First-principles data

| compound | case | functional | remark | ground-state QTAIM charge of I [e] | Bader atomic charge q(I) in the core-hole final state, hole charge counted [e] | gain in QTAIM electron population of the adsorbate due to the core hole (exaggerates the charge transfer) |
|---|---|---|---|---|---|---|
| bare Ir(111) | I atom (bonded to Si, and to Ir of the surface; one of 2 alike) of intact adsorbed SiH2I2, coverage 0.98 per nm² | r2SCAN on r2SCAN+rVV10 geometries | at best metastable, as a reacted form is lower | -0.31 | 0.00 | 0.73 |